DFT results

rutile SnO2 (P42/mnm), interstitial F
functional: r²SCAN
nearest-neighbour F–O distance, charge state -1: 2.32 Å

ceria (cerium(IV) oxide) (No. 225), fluorine interstitial
functional: DD-RSH-CAM
nearest-neighbour F–O distance, charge state -1: 2.46 Å